Calculations on perovskite CaTiO3 with 1 Zn for Ti and 2 Nb for Ti in 8 formula units (lowest arrangement found, stress-free, space group P1, pseudocubic axes a ≤ b ≤ c) with PBEsol on r²SCAN+rVV10 geometries (remark: not checked against measurements) yield a mean Born dynamical charge of calcium in the a direction of 2.43 e, an average Ca Born charge Z* parallel to b of 2.48 e, a Born effective charge along c averaged over all Ca ions of 2.46 e, a mean Born dynamical charge of titanium in the a direction of 6.76 e, an average Ti Born charge Z* parallel to b of 6.70 e and a Born effective charge along c averaged over all Ti ions of 6.18 e.
Calculations on perovskite CaTiO3 with 1 Mg for Ti and 2 Nb for Ti in 8 formula units (lowest arrangement found, stress-free, space group P1, pseudocubic axes a ≤ b ≤ c) with PBEsol on r²SCAN+rVV10 geometries (remark: not checked against measurements) yield a mean Born dynamical charge of calcium in the a direction of 2.43 e, an average Ca Born charge Z* parallel to b of 2.48 e, a Born effective charge along c averaged over all Ca ions of 2.46 e, a mean Born dynamical charge of titanium in the a direction of 6.78 e, an average Ti Born charge Z* parallel to b of 6.73 e and a Born effective charge along c averaged over all Ti ions of 6.10 e.